| Crystal | Case | Method | Remark | Lattice thermal conductivity perpendicular to the c axis at 300 K [W/(m K)] | Lattice thermal conductivity along the c axis at 300 K [W/(m K)] |
|---|---|---|---|---|---|
| rutile GeO2 | vacancy on O's site, with 1 × 10²⁰ cm⁻³ of charge-neutral defects | r2SCAN + T-matrix and Boltzmann transport | this method missed its lab check; a lower structure may have been missed; this charge state may not be the stable one | 30.6 | 49.9 |